DFT results

barium manganese tantalum oxide (Ba$_{3}$MnTa$_{2}$O$_{9}$) [P$\bar{3}$m1], at 600 K
functional: r2SCAN+U
cutoff frequency for 50% of the phonon heat transport in 100 nm grains: 79 1/cm
cutoff frequency for 90% of the phonon heat transport in 100 nm grains: 335 1/cm

Cs$_{2}$GeCl$_{6}$ [Fm$\bar{3}$m], hole transport
functional: r2SCAN + SOC
Seebeck coefficient (1e+18 cm⁻³ doping, 600 K): 804 uV/K
Seebeck coefficient (1e+19 cm⁻³ doping, 600 K): 605 uV/K
Seebeck coefficient (1e+20 cm⁻³ doping, 600 K): 407 uV/K
Seebeck coefficient (1e+21 cm⁻³ doping, 600 K): 209 uV/K

copper magnesium gold oxide (CuMgAuO$_{4}$) [Imma]
functional: DFT (r2SCAN)
ε$_{∞}$: 5.66
ionic dielectric constant ε$_{ion}$: 2.50
optical index n: 2.38
Δn: 0.684
reflectance in the transparent region below the gap: 0.167
clamped-ion polarisability: 13.6 Å³ per formula unit

ordered SrSe$_{0.2}$S$_{0.8}$ [C2/m]
functional: r2SCAN+rVV10
root-mean-square displacement of Sr along one axis at 0 K: 0.042 Å
root-mean-square displacement of Se along one axis at 0 K: 0.043 Å
root-mean-square displacement of S along one axis at 0 K: 0.053 Å

MnFeP$_{4}$O$_{12}$ [C2/c]
functional: r2SCAN+U and HSE06
strongest IR peak position: 992 1/cm
intensity of the strongest infrared line: 2217 km/mol
total infrared absorption intensity: 13121 km/mol
highest infrared-active longitudinal optical mode frequency: 1358 1/cm

CuAu-ordered CuInTe$_{2}$ [P$\bar{4}$m2], at 300 K
functional: r2SCAN+rVV10
50% quantile of the κ$_{L}$-weighted phonon frequency distribution: 34 1/cm
90% quantile of the κ$_{L}$-weighted phonon frequency distribution: 69 1/cm

InZr2(PO4)3 [R-3c]
functional: DFT (r2SCAN)
E$_{f}$: -2.81 eV/atom

beta-AgVO$_{3}$ [Cm]
functional: DFT (r2SCAN)
centroid of the Ag-projected phonon DOS: 84 1/cm
centroid of the V-projected phonon DOS: 360 1/cm
centroid of the O-projected phonon DOS: 420 1/cm

scandium telluride (ScTe$_{4}$) [P4/mcc]
functional: PBEsol + SOC
phonon energy at which the cumulative resistivity at 77 K reaches 50% of its total: 9.8 meV

rhodium oxide (Rh$_{2}$O$_{3}$) [R$\bar{3}$c], at 300 K
functional: DFT (r2SCAN)
cutoff frequency for 50% of the phonon heat transport in 100 nm grains: 142 1/cm
cutoff frequency for 90% of the phonon heat transport in 100 nm grains: 247 1/cm

marcasite-type RuSb2 [Pnnm]
functional: HSE06 + SOC
Seebeck coefficient S$_{a}$ of the undoped material at 300 K: 108 uV/K
Seebeck coefficient S$_{a}$ of the undoped material at 600 K: 94 uV/K
Seebeck coefficient S$_{a}$ of the undoped material at 900 K: 86 uV/K
intrinsic Seebeck coefficient along the b axis at 300 K: 685 uV/K
intrinsic Seebeck coefficient along the b axis at 600 K: 449 uV/K
intrinsic Seebeck coefficient along the b axis at 900 K: 368 uV/K

L12 CrPt3 [Pm-3m]
functional: DFT (PBEsol)
electrical resistivity along the a axis at 300 K: 23 micro-ohm cm
resistivity ρ$_{c}$ at T = 300 K: 65 micro-ohm cm

zinc tungsten nitride (ZnWN$_{2}$) [P6$_{3}$/mmc]
functional: hybrid DFT (HSE06)
ε$_{∞}$: 11.1
optical index n: 3.34
Δn: 0.763
reflectance in the transparent region below the gap: 0.290
clamped-ion polarisability: 7.24 Å³ per formula unit

Y2ZnTiO6 [R3], at 600 K
functional: DFT (r2SCAN)
cutoff frequency for 50% of the phonon heat transport in 100 nm grains: 71 1/cm
cutoff frequency for 90% of the phonon heat transport in 100 nm grains: 187 1/cm

paulmooreite (Pb$_{2}$As$_{2}$O$_{5}$), at 300 K
functional: DFT (r2SCAN)
phonon thermal conductivity: 1.0 W/(m·K)
lattice thermal conductivity κ$_{pure}$ of isotopically pure material: 1.0 W/(m·K)
lattice thermal conductivity of a polycrystal with 100 nm grains: 0.80 W/(m·K)
lattice thermal diffusivity: 0.53 mm²/s
isochoric heat capacity Cv: 1.92 MJ/(m³ K)
heat-capacity-weighted phonon–phonon linewidth in per cent of frequency: 4.1

ordered ZnSe$_{0.875}$S$_{0.125}$ [F$\bar{4}$3m], at 300 K
functional: DFT (r2SCAN)
phonon thermal conductivity: 15 W/(m·K)
lattice thermal conductivity κ$_{pure}$ of isotopically pure material: 15 W/(m·K)
lattice thermal conductivity of a polycrystal with 100 nm grains: 6.4 W/(m·K)
lattice thermal diffusivity: 8.3 mm²/s
isochoric heat capacity Cv: 1.75 MJ/(m³ K)
heat-capacity-weighted phonon–phonon linewidth in per cent of frequency: 1.2